Simulation summary

Formula & Theory & Electron barrier from the first layer into the second [eV] & Calculated first layer's gap [eV] & Calculated second layer's gap [eV] \\
\hline
β-Al$_{0.5}$In$_{0.25}$Ga$_{1.25}$O$_3$/β-Ga$_2$O$_3$ heterojunction on a (−201) β-Ga$_2$O$_3$ substrate & a dielectric-dependent hybrid+SOC & -0.281 & 5.183 & 5.050 \\